First-principles data

formula & space group & system & method & remark & result \\
\hline
cobalt monoaluminide (CoAl) & No. 221 & in compression along [110], other stresses relaxed & r²SCAN & run without spin, though a magnetic state lies lower at the highest stress & Co–Co distance for the most elongated neighbor pair under 0% compressive strain 2.820 Å; Co–Co distance for the most elongated neighbor pair under 0.8% compressive strain 2.828 Å; Co–Co distance for the most elongated neighbor pair under 2% compressive strain 2.842 Å; Co–Co distance for the most elongated neighbor pair under 4% compressive strain 2.871 Å; Co–Co distance for the most elongated neighbor pair under 6% compressive strain 2.912 Å; Co–Co distance for the most elongated neighbor pair under 8% compressive strain 2.962 Å \\
equiatomic cobalt-iron (CoFe) & No. 221 & in tension along [100], other stresses relaxed & GGA-PBEsol & - & spacing of the Co-Co neighbours stretched most by the load at 11.2% strain in tension 3.117 Å; spacing of the Co-Co neighbours stretched most by the load at 12.5% strain in tension 3.152 Å; spacing of the Co-Co neighbours stretched most by the load at 13.1% strain in tension 3.170 Å; spacing of the Co-Co neighbours stretched most by the load at 13.8% strain in tension 3.187 Å; spacing of the Co-Co neighbours stretched most by the load at 15% strain in tension 3.222 Å \\